Simulation summary

1. a-InGaZnO4 model prepared by cooling at 270 K/ps, Ga atom (bonded to 4 O; to 5 O without the defect; 2.23 Å from the defect) at an O vacancy holding two H (charge 0; as two H on metals; the missing O was bonded to 2 Ga and 1 Zn; nearest metals Zn at 1.8 Å, Ga at 2.0 Å, Ga at 2.2 Å, In at 3.6 Å and Zn at 3.7 Å): HSE06 on r²SCAN geometries (remark: such values missed their lab check; a learned potential made the glass; includes a lasting rearrangement of the glass) ⁷¹Ga quadrupolar coupling constant C_Q 30.0 MHz